Calculated properties

We ran hybrid DFT (HSE06) on HfTaNb (P3m1) and found that its DOS near E_F (about ±0.4 eV) is 0.999 states/eV per atom.